First-principles data

compound	case	functional	remark	final-state (screening) part of the Zn 2p3/2 shift (relative to the substrate's own line) [eV]
hydroxylated wurtzite ZnO(0001), with 5.6 bridging OH per nm²	surface Zn atom (bonded to 3 O, and to N of the adsorbate; 1.1 Å below the adsorbate-free surface's top heavy atom) beside the adsorbed product of the step O-H* + Zr(NMe2)4 → O-Zr(NMe2)3* + HNMe2, coverage 0.92 per nm²	r2SCAN ΔSCF on r2SCAN+rVV10 geometries	its lab check passed, but had no case like this; the slab has an unscreened polarization field; the product may have lower forms	-0.04